CaTeMoO<sub>6</sub> (space group No. 113)
functional: r2SCAN+rVV10
remark: doubtful
directional harmonic mean hole mass ⟨1/m<sub>h</sub>*⟩⁻¹: 2.253 m_e

LaCu2P2 (space group I4/mmm), (100) surface, 11.6 Å film
functional: HSE06
work function: 4.03 eV

Ga<sub>2</sub>Mg<sub>3</sub>O<sub>6</sub> (space group No. 160), neutral Ga vacancy defect (Vac<sub>Ga</sub>) (5-fold site), supercell of 33 atoms
functional: HLE17
cell spin magnetic moment: 2.997 μ_B
maximum spin magnetic moment on a single atom: 0.679 μ_B

Cu<sub>5</sub>Rh<sub>2</sub> (space group No. 2), neutral H interstitial defect (H<sub>i</sub>), 28-atom supercell, Cu-rich conditions
functional: r2SCAN+D3(BJ)
remark: doubtful: it includes the strain energy of another functional's geometry
formation energy E<sub>f</sub>: -0.10 eV

ZnCd<sub>2</sub>MgS<sub>4</sub>(11-20) surface (space group No. 160), 8.0 Å slab
functional: WC
remark: doubtful: it includes the strain energy of another functional's geometry
surface formation energy: 0.50 J m-2

Zn<sub>4</sub>TiZr<sub>5</sub>(110) surface (space group No. 123), 9.2 Å slab
functional: PBEsol
surface formation energy: 1.79 J m-2

Cd<sub>3</sub>MgSe<sub>3</sub>Te (space group No. 156)
functional: PBEsol
m<sub>e</sub>*: 0.08 m_e

Ga<sub>2</sub>CaBaSi<sub>2</sub> (space group No. 194), neutral Ca vacancy defect (Vac<sub>Ca</sub>), supercell of 36 atoms
functional: LDA
near-Fermi-level density of states (DOS, window half-width ≈ 0.4 eV): 0.360 states/eV per atom